| Crystal | Space group | Functional | Mean Bader basin volume V_Bader of Bi [Å3] | Mean Bader basin volume V_Bader of Mo [Å3] | Mean Bader basin volume V_Bader of O [Å3] |
|---|---|---|---|---|---|
| Bi₁₄MoO₂₄ | P1, #1 | r2SCAN | 20.5 | 11.4 | 15.3 |